First-principles data

SevenNet-l3i5 (machine-learned potential) predicts that hexagonal Sn2PbSi [P-6m2] (remark: doubtful: it relaxed to a cell whose proportions differ from the given one's by over 8%) has a ΔHf of 0.17 eV atom⁻¹.

vdW-DF3-opt2 gives rhombohedral In5Ga2As3P4 [R3m] (remark: doubtful: it includes the strain energy of another functional's geometry) a ΔHf of -0.21 eV atom⁻¹.

r2SCAN meta-GGA predicts that monoclinic AgBa2Br5 [C2/c] has a ΔHf of -2.14 eV atom⁻¹.

HSE06 hybrid DFT predicts that tetragonal Pd5InP [P4/mmm] (remark: doubtful: it includes the strain energy of another functional's geometry) has a ΔHf of -0.76 eV atom⁻¹.

SevenNet-l3i5 (machine-learned potential) gives hexagonal HfSe [P-6m2] a ΔHf of -1.16 eV atom⁻¹.

WC gives hexagonal TaWCN [P-6m2] a ΔHf of -0.64 eV atom⁻¹.

AM05 predicts that trigonal Ga2Al2P3Bi [P3m1] (remark: doubtful: it includes the strain energy of another functional's geometry) has a ΔHf of -0.25 eV atom⁻¹.

HSE06 hybrid DFT predicts that tetragonal CuIn2 [P4/nmm] (remark: doubtful: it includes the strain energy of another functional's geometry) has a ΔHf of 0.03 eV atom⁻¹.

MACE-MPA-0 (machine-learned potential) predicts that rhombohedral Cd2Be5Te7 [R3m] has a ΔHf of -0.34 eV atom⁻¹.

r2SCAN+D3(BJ) gives monoclinic K6PbGeSe6 [Cm] (remark: doubtful: it includes the strain energy of another functional's geometry) a ΔHf of -1.12 eV atom⁻¹.

PET-OMat-S (machine-learned potential) gives monoclinic Pb6Se3S2 [C2/m] a ΔHf of -0.41 eV atom⁻¹.

PET-MAD-S 1.6+D3(BJ) (machine-learned potential) predicts that orthorhombic ordered In0.2Al0.8As0.8Sb0.2 [Imm2] has a ΔHf of -0.45 eV atom⁻¹.